First-principles data

Calculations on electrons in InGa3O6 [Cm] with r2SCAN+SOC yield a Seebeck coefficient at 900 K (doping 1e+18 per cm³) of -461 μV/K, a Seebeck coefficient at 900 K (doping 1e+19 per cm³) of -267 μV/K and a Seebeck coefficient at 900 K (doping 1e+20 per cm³) of -104 μV/K.

Calculations on conduction-band electrons in Ba2Zr3O8 [C2/m] with HSE06+SOC yield a Seebeck coefficient at 900 K (doping 1e+18 per cm³) of -738 μV/K, a Seebeck coefficient at 900 K (doping 1e+19 per cm³) of -540 μV/K, a Seebeck coefficient at 900 K (doping 1e+20 per cm³) of -344 μV/K and a Seebeck coefficient at 900 K (doping 1e+21 per cm³) of -168 μV/K.

Calculations on holes in ZrTi2Ni4As4 [Pm] with HSE06+SOC yield a Seebeck coefficient at 900 K (doping 1e+18 per cm³) of 3 μV/K, a Seebeck coefficient at 900 K (doping 1e+19 per cm³) of 3 μV/K, a Seebeck coefficient at 900 K (doping 1e+20 per cm³) of 7 μV/K and a Seebeck coefficient at 900 K (doping 1e+21 per cm³) of 30 μV/K.

With HSE06+SOC, we obtain for holes in SrMg2Sb2 [P-3m1] a Seebeck coefficient at 900 K (doping 1e+18 per cm³) of 579 μV/K, a Seebeck coefficient at 900 K (doping 1e+19 per cm³) of 384 μV/K, a Seebeck coefficient at 900 K (doping 1e+20 per cm³) of 198 μV/K and a Seebeck coefficient at 900 K (doping 1e+21 per cm³) of 71 μV/K.

Calculations on conduction-band electrons in AgBi2S3Cl [P2_1/m] with HSE06+SOC yield a Seebeck coefficient at 900 K (doping 1e+18 per cm³) of -580 μV/K, a Seebeck coefficient at 900 K (doping 1e+19 per cm³) of -409 μV/K, a Seebeck coefficient at 900 K (doping 1e+20 per cm³) of -226 μV/K and a Seebeck coefficient at 900 K (doping 1e+21 per cm³) of -83 μV/K.

With r2SCAN+SOC, we obtain for conduction-band electrons in BTO (BaTiO3) [P2_1/m] a Seebeck coefficient at 900 K (doping 1e+18 per cm³) of -781 μV/K, a Seebeck coefficient at 900 K (doping 1e+19 per cm³) of -583 μV/K, a Seebeck coefficient at 900 K (doping 1e+20 per cm³) of -384 μV/K and a Seebeck coefficient at 900 K (doping 1e+21 per cm³) of -187 μV/K.

Calculations on holes in brucite magnesium hydroxide [P-3m1] with r2SCAN+SOC yield a Seebeck coefficient at 900 K (doping 1e+18 per cm³) of 888 μV/K, a Seebeck coefficient at 900 K (doping 1e+19 per cm³) of 690 μV/K, a Seebeck coefficient at 900 K (doping 1e+20 per cm³) of 492 μV/K and a Seebeck coefficient at 900 K (doping 1e+21 per cm³) of 295 μV/K.

Calculations on electrons in KTlO2 [R-3m] with r2SCAN+SOC yield a Seebeck coefficient at 900 K (doping 1e+18 per cm³) of -496 μV/K, a Seebeck coefficient at 900 K (doping 1e+19 per cm³) of -302 μV/K and a Seebeck coefficient at 900 K (doping 1e+20 per cm³) of -130 μV/K.

With HSE06+SOC, we obtain for holes in Cs4Mg3H10 [Cmce] a Seebeck coefficient at 900 K (doping 1e+18 per cm³) of 768 μV/K, a Seebeck coefficient at 900 K (doping 1e+19 per cm³) of 570 μV/K, a Seebeck coefficient at 900 K (doping 1e+20 per cm³) of 372 μV/K and a Seebeck coefficient at 900 K (doping 1e+21 per cm³) of 175 μV/K.

Calculations on holes in alpha-BaHf(PO4)2 with r2SCAN+SOC yield a Seebeck coefficient at 900 K (doping 1e+18 per cm³) of 835 μV/K, a Seebeck coefficient at 900 K (doping 1e+19 per cm³) of 636 μV/K, a Seebeck coefficient at 900 K (doping 1e+20 per cm³) of 438 μV/K and a Seebeck coefficient at 900 K (doping 1e+21 per cm³) of 242 μV/K.

With r2SCAN+SOC, we obtain for conduction-band electrons in Sr2InAlS5 [Cmc2_1] a Seebeck coefficient at 900 K (doping 1e+18 per cm³) of -652 μV/K, a Seebeck coefficient at 900 K (doping 1e+19 per cm³) of -456 μV/K, a Seebeck coefficient at 900 K (doping 1e+20 per cm³) of -273 μV/K and a Seebeck coefficient at 900 K (doping 1e+21 per cm³) of -124 μV/K.

Calculations on holes in Ba2YGeS5 [Cmc2_1] with HSE06+SOC yield a Seebeck coefficient at 900 K (doping 1e+18 per cm³) of 0 μV/K, a Seebeck coefficient at 900 K (doping 1e+19 per cm³) of -1 μV/K, a Seebeck coefficient at 900 K (doping 1e+20 per cm³) of -1 μV/K and a Seebeck coefficient at 900 K (doping 1e+21 per cm³) of -5 μV/K.

Calculations on electrons in Ag2MgSiSe4 [I-42m] with r2SCAN+SOC yield a Seebeck coefficient at 900 K (doping 1e+18 per cm³) of -419 μV/K, a Seebeck coefficient at 900 K (doping 1e+19 per cm³) of -229 μV/K and a Seebeck coefficient at 900 K (doping 1e+20 per cm³) of -86 μV/K.

With HSE06+SOC, we obtain for holes in NiSiTe [Pca21] a Seebeck coefficient at 900 K (doping 1e+18 per cm³) of 70 μV/K, a Seebeck coefficient at 900 K (doping 1e+19 per cm³) of 71 μV/K, a Seebeck coefficient at 900 K (doping 1e+20 per cm³) of 77 μV/K and a Seebeck coefficient at 900 K (doping 1e+21 per cm³) of 86 μV/K.

Calculations on conduction-band electrons in CaBi3O6 [R-3] with HSE06+SOC yield a Seebeck coefficient at 900 K (doping 1e+18 per cm³) of 19 μV/K, a Seebeck coefficient at 900 K (doping 1e+19 per cm³) of 19 μV/K, a Seebeck coefficient at 900 K (doping 1e+20 per cm³) of 20 μV/K and a Seebeck coefficient at 900 K (doping 1e+21 per cm³) of 33 μV/K.

Calculations on conduction-band electrons in Ge5Te4S [Imm2] with r2SCAN+SOC (remark: The undoped crystal's own electrons and holes change the coefficient by 10 μV/K or more up to 10¹⁹ per cm³ at 600 K and up to 10²⁰ at 900 K, and the second set's often at heavier doping and lower temperature too. Those values, of which some even have their sign reversed, hang on the gap, and on giving electrons and holes the same relaxation time. r2SCAN usually makes a gap too narrow. HSE06 gives these bands a gap of 0.47 eV) yield a Seebeck coefficient at 900 K (doping 1e+18 per cm³) of 91 μV/K, a Seebeck coefficient at 900 K (doping 1e+19 per cm³) of -14 μV/K, a Seebeck coefficient at 900 K (doping 1e+20 per cm³) of -274 μV/K and a Seebeck coefficient at 900 K (doping 1e+21 per cm³) of -154 μV/K.